Q: What does r²SCAN give for Fe78Co12Zr10 glass (remark: a learned potential made the glass)?
A: The ρ is 7.665 g/cm^3, the average coordination number Z is 12.7, the bond length averaged over all bonds is 2.645 Å and the formation energy per atom (E_form) is 0.0559 eV per atom.

Q: What does r²SCAN+rVV10 give for La0.56Sr0.44O0.884N0.264 glass (remark: a learned potential made the glass)?
A: The ρ is 5.324 g/cm^3, the Young's modulus is 56.5 GPa, the mean cationic coordination number ⟨CN⟩ is 5.29, the bond length averaged over all bonds is 2.479 Å and the formation energy per atom (E_form) is -2.75 eV per atom.

Q: What does r²SCAN+rVV10 give for 42.4Ta2O5–16.9Al2O3–30.5BaO–10.2Y2O3 glass (mol%) (remark: a learned potential made the glass)?
A: The ρ is 6.489 g/cm^3, the Young's modulus is 85.8 GPa, the mean cationic coordination number ⟨CN⟩ is 6.06, the bond length averaged over all bonds is 2.205 Å and the formation energy per atom (E_form) is -3.26 eV per atom.

Q: What does r²SCAN+rVV10 give for Al0.53Mg0.47O1.137N0.086 glass (remark: a learned potential made the glass)?
A: The ρ is 2.975 g/cm^3, the Young's modulus is 145 GPa, the mean cationic coordination number ⟨CN⟩ is 4.49, the bond length averaged over all bonds is 1.915 Å and the formation energy per atom (E_form) is -2.93 eV per atom.

Task: estimate the r²SCAN+rVV10 result for amorphous Hf60La40 oxynitride with 17% N (remark: a learned potential made the glass).
Answer: ρ 8.245 g/cm^3, Young's modulus 115 GPa, mean cationic coordination number ⟨CN⟩ 6.35, bond length averaged over all bonds 2.286 Å and formation energy per atom (E_form) -3.38 eV per atom

Q: What does r²SCAN give for W50Zn30N20 glass (remark: a learned potential made the glass)?
A: The ρ is 13.29 g/cm^3, the average coordination number Z is 10.1, the bond length averaged over all bonds is 2.692 Å and the formation energy per atom (E_form) is 0.199 eV per atom.

Q: What does r²SCAN+rVV10 give for Ge37As20Se43 glass (remark: a learned potential made the glass)?
A: The ρ is 4.706 g/cm^3, the Young's modulus is 29.2 GPa, the average coordination number Z is 2.92, the bond length averaged over all bonds is 2.447 Å and the formation energy per atom (E_form) is -0.0901 eV per atom.

Q: What does r²SCAN+rVV10 give for As40S50Se10 glass (remark: a learned potential made the glass)?
A: The ρ is 3.346 g/cm^3, the Young's modulus is 15.3 GPa, the average coordination number Z is 2.40, the bond length averaged over all bonds is 2.308 Å and the formation energy per atom (E_form) is -0.0612 eV per atom.

Task: estimate the r²SCAN+rVV10 result for 44.6In2O3–20.7Ga2O3–34.7SnO2 glass (mol%) (remark: a learned potential made the glass).
Answer: ρ 6.485 g/cm^3, Young's modulus 121 GPa, mean cationic coordination number ⟨CN⟩ 5.51, bond length averaged over all bonds 2.086 Å and formation energy per atom (E_form) -1.83 eV per atom

Q: What does r²SCAN+rVV10 give for amorphous Hf74Zr9Te17 oxide (remark: a learned potential made the glass)?
A: The ρ is 8.283 g/cm^3, the Young's modulus is 124 GPa, the mean cationic coordination number ⟨CN⟩ is 6.02, the bond length averaged over all bonds is 2.093 Å and the formation energy per atom (E_form) is -3.27 eV per atom.

Task: estimate the r²SCAN result for Fe58B24Co18 glass (remark: a learned potential made the glass).
Answer: ρ 7.477 g/cm^3, average coordination number Z 12.1, bond length averaged over all bonds 2.438 Å and formation energy per atom (E_form) -0.00940 eV per atom

Task: estimate the r²SCAN result for Ni54Si27Zr19 glass (remark: a learned potential made the glass).
Answer: ρ 7.147 g/cm^3, average coordination number Z 11.8, bond length averaged over all bonds 2.637 Å and formation energy per atom (E_form) -0.550 eV per atom

Q: What does r²SCAN+rVV10 give for Ge26As17Te39Se18 glass (remark: a learned potential made the glass)?
A: The ρ is 5.052 g/cm^3, the Young's modulus is 21.9 GPa, the average coordination number Z is 2.72, the bond length averaged over all bonds is 2.564 Å and the formation energy per atom (E_form) is 0.00295 eV per atom.

Q: What does r²SCAN+rVV10 give for 81.9SnO2–6.4Ga2O3–11.7SiO2 glass (mol%) (remark: a learned potential made the glass)?
A: The ρ is 6.002 g/cm^3, the Young's modulus is 117 GPa, the mean cationic coordination number ⟨CN⟩ is 5.53, the bond length averaged over all bonds is 2.013 Å and the formation energy per atom (E_form) is -1.89 eV per atom.

Task: estimate the r²SCAN+rVV10 result for amorphous Ge32Sb20Te48 (remark: a learned potential made the glass).
Answer: ρ 5.701 g/cm^3, Young's modulus 27.6 GPa, average coordination number Z 2.91, bond length averaged over all bonds 2.771 Å and formation energy per atom (E_form) 0.0601 eV per atom

Q: What does r²SCAN+rVV10 give for amorphous Hf82Al10Zr8 oxide (remark: a learned potential made the glass)?
A: The ρ is 8.759 g/cm^3, the Young's modulus is 144 GPa, the mean cationic coordination number ⟨CN⟩ is 6.27, the bond length averaged over all bonds is 2.085 Å and the formation energy per atom (E_form) is -3.67 eV per atom.

Task: estimate the r²SCAN+rVV10 result for 70.5Ta2O5–21.4SiO2–8La2O3 glass (mol%) (remark: a learned potential made the glass).
Answer: ρ 6.807 g/cm^3, Young's modulus 86.4 GPa, mean cationic coordination number ⟨CN⟩ 5.59, bond length averaged over all bonds 1.998 Å and formation energy per atom (E_form) -3.09 eV per atom

Task: estimate the r²SCAN+rVV10 result for 44.4Bi2O3–16.9Nb2O5–38.7TeO2 glass (mol%) (remark: a learned potential made the glass).
Answer: ρ 7.081 g/cm^3, Young's modulus 50.7 GPa, mean cationic coordination number ⟨CN⟩ 5.29, bond length averaged over all bonds 2.189 Å and formation energy per atom (E_form) -1.70 eV per atom

Task: estimate the r²SCAN+rVV10 result for 89.5SiO2–10.5La2O3 glass (mol%) (remark: a learned potential made the glass).
Answer: ρ 3.137 g/cm^3, Young's modulus 65.9 GPa, mean cationic coordination number ⟨CN⟩ 4.51, bond length averaged over all bonds 1.874 Å and formation energy per atom (E_form) -3.11 eV per atom

Q: What does r²SCAN+rVV10 give for 45MgO–31HfO2–24ZrO2 glass (mol%) (remark: a learned potential made the glass)?
A: The ρ is 6.093 g/cm^3, the Young's modulus is 139 GPa, the mean cationic coordination number ⟨CN⟩ is 5.69, the bond length averaged over all bonds is 2.078 Å and the formation energy per atom (E_form) is -3.41 eV per atom.

Q: What does r²SCAN+rVV10 give for amorphous Sb25Ge11Te64 (remark: a learned potential made the glass)?
A: The ρ is 5.752 g/cm^3, the Young's modulus is 22.9 GPa, the average coordination number Z is 2.67, the bond length averaged over all bonds is 2.834 Å and the formation energy per atom (E_form) is 0.0198 eV per atom.

Task: estimate the r²SCAN+rVV10 result for 46Ga2O3–54ZnO glass (mol%) (remark: a learned potential made the glass).
Answer: ρ 5.272 g/cm^3, Young's modulus 102 GPa, mean cationic coordination number ⟨CN⟩ 4.33, bond length averaged over all bonds 1.913 Å and formation energy per atom (E_form) -1.86 eV per atom

Task: estimate the r²SCAN+rVV10 result for amorphous Ge17S53Se30 (remark: a learned potential made the glass).
Answer: ρ 3.033 g/cm^3, Young's modulus 11.0 GPa, average coordination number Z 2.34, bond length averaged over all bonds 2.239 Å and formation energy per atom (E_form) -0.0820 eV per atom

Q: What does r²SCAN+rVV10 give for Ge25In7Se68 glass (remark: a learned potential made the glass)?
A: The ρ is 4.379 g/cm^3, the Young's modulus is 18.3 GPa, the average coordination number Z is 2.75, the bond length averaged over all bonds is 2.439 Å and the formation energy per atom (E_form) is -0.247 eV per atom.

Q: What does r²SCAN+rVV10 give for 80.2HfO2–19.8Al2O3 glass (mol%) (remark: a learned potential made the glass)?
A: The ρ is 7.793 g/cm^3, the Young's modulus is 152 GPa, the mean cationic coordination number ⟨CN⟩ is 5.82, the bond length averaged over all bonds is 2.026 Å and the formation energy per atom (E_form) is -3.57 eV per atom.

Q: What does r²SCAN+rVV10 give for 59.8TiO2–22Al2O3–18.3GeO2 glass (mol%) (remark: a learned potential made the glass)?
A: The ρ is 3.806 g/cm^3, the Young's modulus is 125 GPa, the mean cationic coordination number ⟨CN⟩ is 5.04, the bond length averaged over all bonds is 1.874 Å and the formation energy per atom (E_form) is -3.01 eV per atom.

Task: estimate the r²SCAN result for Fe55B22Ta12W11 glass (remark: a learned potential made the glass).
Answer: ρ 10.76 g/cm^3, average coordination number Z 12.0, bond length averaged over all bonds 2.543 Å and formation energy per atom (E_form) 0.0540 eV per atom

Task: estimate the r²SCAN result for amorphous Fe56Co16Ga16B12 (remark: a learned potential made the glass).
Answer: ρ 7.698 g/cm^3, average coordination number Z 12.3, bond length averaged over all bonds 2.530 Å and formation energy per atom (E_form) 0.00932 eV per atom

Q: What does r²SCAN+rVV10 give for amorphous Ta53Sc47 oxide (remark: a learned potential made the glass)?
A: The ρ is 6.445 g/cm^3, the Young's modulus is 111 GPa, the mean cationic coordination number ⟨CN⟩ is 5.95, the bond length averaged over all bonds is 2.046 Å and the formation energy per atom (E_form) is -3.35 eV per atom.

Q: What does r²SCAN+rVV10 give for 39.9Al2O3–50.3SiO2–9.8MgO glass (mol%) (remark: a learned potential made the glass)?
A: The ρ is 2.802 g/cm^3, the Young's modulus is 110 GPa, the mean cationic coordination number ⟨CN⟩ is 4.32, the bond length averaged over all bonds is 1.761 Å and the formation energy per atom (E_form) is -3.08 eV per atom.

Q: What does r²SCAN+rVV10 give for amorphous In38Zn34Hf28 oxide (remark: a learned potential made the glass)?
A: The ρ is 7.392 g/cm^3, the Young's modulus is 109 GPa, the mean cationic coordination number ⟨CN⟩ is 5.34, the bond length averaged over all bonds is 2.097 Å and the formation energy per atom (E_form) is -2.36 eV per atom.

Q: What does r²SCAN give for Ni75N25 glass (remark: a learned potential made the glass)?
A: The ρ is 7.720 g/cm^3, the average coordination number Z is 10.2, the bond length averaged over all bonds is 2.389 Å and the formation energy per atom (E_form) is 0.144 eV per atom.